Computed values

According to rev-vdW-DF2 with HSE06 band edges, a substitutional Ag impurity at the Sr site in cubic O₃SrTi (chemical potentials referenced to the elemental phases) (remark: not checked against measurements) has a formation energy with Fermi level in mid gap of 6.92 eV and a most stable charge with Fermi level in mid gap of -1 e. At the rev-vdW-DF2 with HSE06 band edges level, Rh on Al's site in Al8SbAs7 (space group F-43m) (an ordered alloy, on the 16e site with 3 As + 1 Sb neighbours at a mean 2.49 Å, with the pure elements as reservoirs) (remark: not checked against measurements) shows a formation energy with Fermi level in mid gap of 2.00 eV and a most stable charge with Fermi level in mid gap of 0.00 e. According to rev-vdW-DF2 with HSE06 band edges, a substitutional Pd impurity at the B site in cubic AsB (space group #216) (chemical potentials referenced to the elemental phases) (remark: not checked against measurements) has a formation energy with Fermi level in mid gap of 2.87 eV and a most stable charge with Fermi level in mid gap of 0.00 e. According to r2SCAN+rVV10 with HSE06 band edges, Nb on Cd's site in zinc-blende CdTe (space group F-43m) (with the pure elements as reservoirs) (remark: not checked against measurements) has a formation energy with Fermi level in mid gap of 1.59 eV and a most stable charge with Fermi level in mid gap of 1 e. According to rev-vdW-DF2 with HSE06 band edges, interstitial Co in cubic ordered Ga₀.₇₅Al₀.₂₅P (space group #215) (ordered structure, atoms exchanged with the bulk elements) (remark: a lower state may be missing; not checked against measurements) has a formation energy with Fermi level in mid gap of 2.22 eV and a most stable charge with Fermi level in mid gap of 0.00 e. According to r2SCAN with HSE06 band edges, a substitutional Mg impurity at the Sn site in inverse spinel O₄SnZn₂ (space group #91) (chemical potentials referenced to the elemental phases) (remark: not checked against measurements) has a formation energy with Fermi level in mid gap of 1.21 eV and a most stable charge with Fermi level in mid gap of -1 e. According to rev-vdW-DF2 with HSE06 band edges, a substitutional As impurity at the O site in rhombohedral FOY (space group #166) (chemical potentials referenced to the elemental phases) (remark: not checked against measurements) has a formation energy with Fermi level in mid gap of 9.46 eV and a most stable charge with Fermi level in mid gap of -1 e. At the r2SCAN with HSE06 band edges level, a substitutional Pt impurity at the La site in rhombohedral AlLaO₃ (chemical potentials referenced to the elemental phases) (remark: not checked against measurements) shows a formation energy with Fermi level in mid gap of 11.16 eV and a most stable charge with Fermi level in mid gap of -1 e. At the rev-vdW-DF2 with HSE06 band edges level, interstitial Na in rhombohedral Bi₂Se₃ (space group #166) (chemical potentials referenced to the elemental phases) (remark: a lower state may be missing; not checked against measurements) shows a formation energy with Fermi level in mid gap of -1.42 eV and a most stable charge with Fermi level in mid gap of 1 e. According to HSE06, a substitutional Bi impurity at the Zn site in orthorhombic ordered Mg₀.₅Zn₀.₅O (space group #26) (ordered structure, atoms exchanged with the bulk elements) (remark: not checked against measurements) has a formation energy with Fermi level in mid gap of 2.10 eV, a most stable charge with Fermi level in mid gap of 1 e, a formation energy with Fermi level at valence band top (charge +3) of -0.94 eV, a formation energy with Fermi level at valence band top (charge +2) of -0.59 eV and a formation energy with Fermi level at valence band top (charge +1) of 0.16 eV. At the r2SCAN+rVV10 with HSE06 band edges level, a substitutional O impurity at the Sb site in tetragonal ordered Ga₀.₅Al₀.₅Sb (space group #115) (ordered structure, atoms exchanged with the bulk elements) (remark: not checked against measurements) shows a formation energy with Fermi level in mid gap of -1.77 eV and a most stable charge with Fermi level in mid gap of 1 e. According to HSE06, Gd on Ge's site in Ge4Se3S (space group P-1) (an ordered alloy, on the 2i site with 1 S + 2 Se neighbours at a mean 2.53 Å, with the pure elements as reservoirs) (remark: the guest's 4f shell is frozen; not checked against measurements) has a formation energy with Fermi level in mid gap of -3.83 eV, a most stable charge with Fermi level in mid gap of 1 e and a formation energy with Fermi level at valence band top (charge +1) of -4.57 eV. According to rev-vdW-DF2 with HSE06 band edges, Sn on Al's site in GaAl3P4 (space group P-43m) (an ordered alloy, with the pure elements as reservoirs) (remark: not checked against measurements) has a formation energy with Fermi level in mid gap of 1.46 eV and a most stable charge with Fermi level in mid gap of 1 e. According to r2SCAN with HSE06 band edges, a substitutional Ir impurity at the Mg site in Al₂MgO₄ spinel (space group #227) (chemical potentials referenced to the elemental phases) (remark: not checked against measurements) has a formation energy with Fermi level in mid gap of 8.98 eV and a most stable charge with Fermi level in mid gap of 0.00 e. At the r2SCAN+rVV10 with HSE06 band edges level, a substitutional Sc impurity at the As site in monoclinic As₂Se₃ (space group #14) (Wyckoff site 4e with 3 Se neighbors at an average distance of 2.42 Å, chemical potentials set to those of the pure elements) (remark: not checked against measurements) shows a formation energy with Fermi level in mid gap of -3.30 eV and a most stable charge with Fermi level in mid gap of 0.00 e. At the rev-vdW-DF2 with HSE06 band edges level, a substitutional Y impurity at the Ga site in luzonite-type Ga₀.₇₅Al₀.₂₅As (ordered structure, atoms exchanged with the bulk elements) (remark: not checked against measurements) shows a formation energy with Fermi level in mid gap of -0.15 eV and a most stable charge with Fermi level in mid gap of 0.00 e. At the HSE06 level, Rh on Mo's site in 2H-MoTe2 (space group P63/mmc) (with the pure elements as reservoirs) (remark: a hybrid suits this metal reservoir poorly; not checked against measurements) shows a formation energy with Fermi level in mid gap of 0.77 eV, a most stable charge with Fermi level in mid gap of 0.00 e, a formation energy with Fermi level at valence band top (charge +1) of 0.50 eV, a formation energy with Fermi level at valence band top (charge 0) of 0.77 eV and a formation energy with Fermi level at valence band top (charge -1) of 1.48 eV. At the rev-vdW-DF2 with HSE06 band edges level, Sc on Ge's site in cristobalite-like GeSe2 (space group I-42d) (with the pure elements as reservoirs) (remark: not checked against measurements) shows a formation energy with Fermi level in mid gap of -2.37 eV and a most stable charge with Fermi level in mid gap of -1 e. According to HSE06, a substitutional Rh impurity at the In site in cubic ordered In₀.₇₅Al₀.₂₅As (space group #215) (ordered structure, atoms exchanged with the bulk elements) (remark: a hybrid suits this metal reservoir poorly; not checked against measurements) has a formation energy with Fermi level in mid gap of 1.45 eV, a most stable charge with Fermi level in mid gap of 0.00 e, a formation energy with Fermi level at valence band top (charge +2) of 1.11 eV, a formation energy with Fermi level at valence band top (charge +1) of 1.14 eV, a formation energy with Fermi level at valence band top (charge 0) of 1.45 eV and a formation energy with Fermi level at valence band top (charge -1) of 2.31 eV. At the r2SCAN with HSE06 band edges level, interstitial Zn in cubic ordered In₀.₂₅Al₀.₇₅As (space group #215) (ordered structure, atoms exchanged with the bulk elements) (remark: a lower state may be missing; not checked against measurements) shows a formation energy with Fermi level in mid gap of 2.06 eV and a most stable charge with Fermi level in mid gap of 2 e. At the rev-vdW-DF2 with HSE06 band edges level, a substitutional La impurity at the Sb site in stibnite S₃Sb₂ (space group #62) (4c Wyckoff site, 6 S neighbors at an average of 2.84 Å, chemical potentials referenced to the elemental phases (Δμi = 0)) (remark: a lower state may be missing; not checked against measurements) shows a formation energy with Fermi level in mid gap of -4.76 eV and a most stable charge with Fermi level in mid gap of 0.00 e. According to HSE06, interstitial Cu in cubic ordered AlSb₀.₇₅As₀.₂₅ (space group #215) (ordered structure, atoms exchanged with the bulk elements) (remark: a lower state may be missing; not checked against measurements) has a formation energy with Fermi level in mid gap of 0.97 eV, a most stable charge with Fermi level in mid gap of 1 e, a formation energy with Fermi level at valence band top (charge +1) of 0.26 eV and a formation energy with Fermi level at valence band top (charge 0) of 1.52 eV. At the r2SCAN with HSE06 band edges level, interstitial Na in cubic La2O3 (space group Ia-3) (with the pure elements as reservoirs) (remark: a lower state may be missing; not checked against measurements) shows a formation energy with Fermi level in mid gap of -0.07 eV and a most stable charge with Fermi level in mid gap of 1 e. At the rev-vdW-DF2 with HSE06 band edges level, Sb on Ge's site in Ge4SeS3 (space group P-1) (an ordered alloy, on the 2i site with 3 S neighbours at a mean 2.44 Å, with the pure elements as reservoirs) (remark: not checked against measurements) shows a formation energy with Fermi level in mid gap of 0.71 eV and a most stable charge with Fermi level in mid gap of 1 e.